First-principles data

[TASK] MgBa2Se2Cl2 (I4/mmm): hole effective mass (harmonic mean over directions) = 0.705 m0
[DFT-PBEsol] K2LiI2Br (Immm) (remark: doubtful): hole effective mass (harmonic mean over directions) = 1.268 m0